{"compound": "Ta4W3Ru", "space_group": "C2/m", "method": "r²SCAN", "mass per unit volume [g/cc]": 17.23, "⟨d_NN⟩ [Å]": 2.767, "cell parameter a [Å]": 9.085, "b [Å]": 6.426, "c-axis length [Å]": 10.16, "lattice angle β of the conventional cell [°]": 116.5}
{"compound": "Ag4Au5Pd", "space_group": "P2/m", "method": "r²SCAN", "mass per unit volume [g/cc]": 14.79, "⟨d_NN⟩ [Å]": 2.859, "cell parameter a [Å]": 7.084, "b [Å]": 2.889, "c-axis length [Å]": 8.692, "lattice angle β of the conventional cell [°]": 106.1}
{"compound": "Pb4SrTe5", "space_group": "R-3m", "method": "r²SCAN", "mass per unit volume [g/cc]": 7.257, "⟨d_NN⟩ [Å]": 3.283, "cell parameter a [Å]": 4.649, "c-axis length [Å]": 57.01, "average of the 6 shortest interatomic distances from the Pb site [Å]": 3.277}
{"compound": "YLuAu2In4", "space_group": "Amm2", "method": "r²SCAN", "mass per unit volume [g/cc]": 10.26, "⟨d_NN⟩ [Å]": 2.878, "cell parameter a [Å]": 7.412, "b [Å]": 4.517, "c-axis length [Å]": 10.80, "average of the 9 shortest interatomic distances from the Au site [Å]": 2.951}
{"compound": "Ga2ScAlO6", "space_group": "C2/m", "method": "HSE", "mass per unit volume [g/cc]": 5.050, "⟨d_NN⟩ [Å]": 1.850, "cell parameter a [Å]": 9.057, "b [Å]": 5.344, "c-axis length [Å]": 4.857, "lattice angle β of the conventional cell [°]": 120.7}
{"compound": "Ta2Nb4FeIr", "space_group": "Pm", "method": "GGA-PBEsol", "mass per unit volume [g/cc]": 12.50, "⟨d_NN⟩ [Å]": 2.591, "cell parameter a [Å]": 5.081, "b [Å]": 5.049, "c-axis length [Å]": 5.082, "lattice angle β of the conventional cell [°]": 90.01}
{"compound": "Nb7Ge", "space_group": "Pm-3", "method": "r²SCAN", "mass per unit volume [g/cc]": 8.463, "⟨d_NN⟩ [Å]": 2.657, "cell parameter a [Å]": 5.215, "d_avg (Nb site to first-shell neighbours) [Å]": 3.015}
{"compound": "RuPd5", "space_group": "C2/m", "method": "r²SCAN", "mass per unit volume [g/cc]": 11.94, "⟨d_NN⟩ [Å]": 2.721, "cell parameter a [Å]": 4.760, "b [Å]": 8.250, "c-axis length [Å]": 4.753, "lattice angle β of the conventional cell [°]": 109.4}
{"compound": "NpCuTe2", "space_group": "P21/c", "method": "GGA-PBEsol", "mass per unit volume [g/cc]": 9.781, "⟨d_NN⟩ [Å]": 2.681, "b [Å]": 7.813, "c-axis length [Å]": 7.555, "lattice angle β of the conventional cell [°]": 94.61, "d_avg (Te site to first-shell neighbours) [Å]": 2.861}
{"compound": "CuScO2", "space_group": "Fdd2", "method": "GGA-PBEsol", "mass per unit volume [g/cc]": 3.577, "⟨d_NN⟩ [Å]": 1.854, "cell parameter a [Å]": 6.405, "b [Å]": 8.304, "c-axis length [Å]": 9.810, "average of the 4 shortest interatomic distances from the Sc site [Å]": 1.989}
{"compound": "RuCo3Ni2", "space_group": "Amm2", "method": "r²SCAN", "mass per unit volume [g/cc]": 9.728, "⟨d_NN⟩ [Å]": 2.471, "cell parameter a [Å]": 4.102, "b [Å]": 2.515, "c-axis length [Å]": 13.08, "average of the 12 shortest interatomic distances from the Ru site [Å]": 2.536}
{"compound": "Hf4CO", "space_group": "I41md", "method": "r²SCAN", "mass per unit volume [g/cc]": 13.04, "⟨d_NN⟩ [Å]": 2.234, "cell parameter a [Å]": 7.588, "c-axis length [Å]": 6.564, "minimum pair distance r_min around Hf sites [Å]": 2.233}
{"compound": "InScCl6", "space_group": "C2", "method": "HSE06+D3", "mass per unit volume [g/cc]": 2.814, "⟨d_NN⟩ [Å]": 2.501, "cell parameter a [Å]": 6.444, "b [Å]": 11.15, "c-axis length [Å]": 6.474, "lattice angle β of the conventional cell [°]": 109.1}
{"compound": "Pr2ZnSi", "space_group": "P4/mmm", "method": "GGA-PBEsol", "mass per unit volume [g/cc]": 7.046, "⟨d_NN⟩ [Å]": 3.073, "cell parameter a [Å]": 4.803, "c-axis length [Å]": 3.834, "average of the 14 shortest interatomic distances from the Pr site [Å]": 3.274}
{"compound": "Sc4ZrHg", "space_group": "P4/mmm", "method": "r²SCAN", "mass per unit volume [g/cc]": 5.549, "⟨d_NN⟩ [Å]": 3.118, "cell parameter a [Å]": 3.258, "c-axis length [Å]": 13.29, "average of the 12 shortest interatomic distances from the Hg site [Å]": 3.107}
{"compound": "CrTe2", "space_group": "Pnnm", "method": "GGA-PBEsol", "remark": "not the ground state", "mass per unit volume [g/cc]": 7.352, "⟨d_NN⟩ [Å]": 2.626, "cell parameter a [Å]": 5.535, "b [Å]": 6.513, "c-axis length [Å]": 3.849, "average of the 6 shortest interatomic distances from the Cr site [Å]": 2.634}